First-principles data

Within transition-state theory on optB88-vdW//r2SCAN+rVV10, the reaction C4H11O3Si* + H2 → Si(nBu)(OH)3 + H* at a full inhibitor layer of butyltrihydroxysilane (bound by Si(nBu)(OH)3 → SiC4H11O3* + ½ H2; 5.1 per nm²) on bare Ru(0001) slab (cell footprint 1.57 nm², gas pressure set to 10 Pa) (remark: r2SCAN+rVV10 missed its lab check on layers' densities and losses; other bonds change too) is found to have a log10 of the reverse rate constant in s⁻¹ at 250 °C of 11.6, a k_B T² d ln k_des/dT for the gaseous product at 250 °C of 1.38 eV and a log10 of the desorption rate constant of the gaseous product in s⁻¹ at 250 °C of 9.9.

The reaction OH* + Si(OH)(OtBu)3 → C12H27O4Si* + H2O (Si(OH)(OtBu)3 = tris(tert-butoxy)(hydroxy)silane) at a full inhibitor layer of (dimethylamino)trimethylsilane (bound by SiMe3(NMe2) + H* → SiC3H9* + C2H7N; 2.8 per nm²) on a-SiO2 slab with 4.1 surface OH per nm² (cell footprint 1.45 nm², gas pressure set to 10 Pa) was studied in transition-state theory on ωB97M-V//r2SCAN+rVV10 (remark: not checked against measurements; one patch of a glass that a learned potential made; the slab has a lower form; with estimated vibrations), where its k_B T² d ln k/dT for the reaction from the adsorbed state at 250 °C equals 2.53 eV, its log10 of the rate constant from the adsorbed state in s⁻¹ at 250 °C equals -11.8 and its log10 of the reaction probability at 250 °C equals -24.6.

HfCl4 adsorbed on a full inhibitor layer of aniline (bound by aniline → aniline*; 3.3 per nm²) on a-HfO2 with 6.7 F/nm² (cell footprint 1.19 nm², gas pressure set to 10 Pa) was studied in transition-state theory on optB88-vdW//r2SCAN+rVV10 (remark: not checked against measurements; one patch of a glass that a learned potential made; the slab has a lower form; with estimated vibrations), where its log₁₀ of the equilibrium fractional surface coverage of the undissociated molecule at 250 °C, reactions excluded equals -6.8.

Within ωB97M-V//r2SCAN+rVV10, the reaction Si-H* + HfCl4 → Si-HfCl3* + HCl on Si(100)-(2×1), with one NH2 and one H on each dimer, and every NH2 on the same side of the row (1.18 nm² cell) (remark: not checked against measurements) is found to have a ΔE_rxn (separated reactants → adsorbed products) of 0.34 eV, an overall reaction energy, separated reactants to separated products of 0.65 eV, a reaction energy between isolated reactants and isolated products, surface annealed of 0.57 eV and a desorption energy E_des of the gas-phase product of 0.31 eV.

Within rev-vdW-DF2//r2SCAN+rVV10, trimethylindium adsorbed on a full inhibitor layer of aniline (bound by aniline + OH* → C6H6N* + H2O; 4.5 per nm²), less one molecule per cell, on a-Al2O3 slab with 7.2 surface OH per nm² (1.11 nm² of surface per supercell) (remark: not checked against measurements; one patch of a glass that a learned potential made; the slab has a lower form) is found to have an adsorption energy of the intact molecule, negative when bound of -0.97 eV.

The reaction MoCl5 → MoCl4* + Cl* on hydroxylated hexagonal La2O3(0001), with 10.0 OH per nm² (1.20 nm² cell, gas at 10 Pa) was studied in transition-state theory on HSE06-D3(BJ)//r2SCAN+rVV10 (remark: r2SCAN+rVV10 missed its lab check on sticking probabilities; a higher saddle may lie on the way; a lower path may exist; includes a rearrangement of the surface; other bonds change too; the slab has a lower form; the surface has many forms, and lower ones may exist), where its k_B T² d ln k/dT for the reaction from the adsorbed state at 250 °C equals 0.24 eV, its log10 of the rate constant from the adsorbed state in s⁻¹ at 250 °C equals 11.0 and its log10 of the forward turnover frequency in s⁻¹ at 250 °C, neglecting the reverse reaction equals 4.1.

Within r2SCAN+rVV10, H2 adsorbed on TiN(111) with a complete layer of O on the next layer's N sites and H on every third O, carrying the product of O-H* + MoOCl4 → O-MoOCl3* + HCl (0.93 nm² of surface per supercell) (remark: the precursor's own reaction is doubtful) is found to have a d_min(H_molecule–O_surface) of 2.60 Å and an adsorbate net charge from Bader analysis of 0.00 e.

Within transition-state theory on HSE06-D3(BJ)//r2SCAN+rVV10, H2 adsorbed on β-Si3N4(0001) with 6.0 OH and 6.0 NH per nm², carrying the product of O-H* + Ru(EtCp)(dmpd) → O-Ru(EtCp)* + Hdmpd (1.50 nm² cell, gas at 10 Pa) (remark: not checked against measurements; includes a rearrangement of the surface; the reference surface relaxed to a lower form; the slab has a lower form) is found to have a log₁₀ of the equilibrium fractional surface coverage of the undissociated molecule at 250 °C, reactions excluded of -5.2.

The reaction Mo(NtBu)2(NMe2)2 → Mo(NtBu)(NMe2)2* + NtBu* (Mo(NtBu)2(NMe2)2 = bis(tert-butylimido)bis(dimethylamido)molybdenum) at a full inhibitor layer of butanethiol (bound by BuSH → C4H9S* + ½ H2; 6.1 per nm²), less one molecule per cell, on bare W(110) slab (cell footprint 1.48 nm², gas pressure set to 10 Pa) was studied in transition-state theory on rev-vdW-DF2//r2SCAN+rVV10 (remark: not checked against measurements; a surface atom is drawn up, over an unknown barrier; from a constrained structure, not a true saddle; its electronic state is in doubt; the final products' energy is unknown; the reference layer relaxed to a lower form; with estimated vibrations), where its log10 of the site-normalized net reaction rate in s⁻¹ at 150 °C, with competing channels neglected equals -93.0, its log10 of the site-normalized net reaction rate in s⁻¹ at 250 °C, with competing channels neglected equals -76.5 and its log10 of the site-normalized net reaction rate in s⁻¹ at 350 °C, with competing channels neglected equals -65.3.

The reaction Ru(EtCp)2 → C14H17Ru* + H* (by C-H scission; Ru(EtCp)2 = bis(ethylcyclopentadienyl)ruthenium) on bare Cu(110) slab (1.08 nm² of surface per supercell) was studied in r2SCAN+rVV10 (remark: not checked against measurements), where its ΔE_rxn (separated reactants → adsorbed products) equals -1.54 eV.

Within r2SCAN+rVV10, the reaction Hf(OtBu)4 → C16H35HfO4* + H* (by C-H scission; Hf(OtBu)4 = tetrakis(tert-butoxo)hafnium) on clean (110)-oriented NiAl surface (0.92 nm² of surface per supercell) (remark: crowded by its periodic images) is found to have a Bader charge of the reacting C atom at the transition state of -0.19 e and a Bader charge of the reacting H atom at the transition state of -0.19 e.

The reaction MoO2Cl2 → MoOCl2* + O* at a full inhibitor layer of butanethiol (bound by BuSH → C4H9S* + H*; 4.4 per nm²), less one molecule per cell, on bare NiSi(010), in the setting Pnma, whose b is the shortest axis (1.13 nm² cell) was studied in r2SCAN+rVV10 (remark: not checked against measurements; from a constrained structure, not a true saddle; the reference layer relaxed to a lower form; the slab has a lower form; the top may be a constrained point on the way into the layer), where its transition-state energy relative to the separated reactants equals -0.41 eV and its E_TS(inhibited) − E_TS(uninhibited), each at its best site equals 2.04 eV.